Simulation summary

Ti3Mn2Pt in #123
functional: r2SCAN meta-GGA
formation energy: -0.46 eV atom⁻¹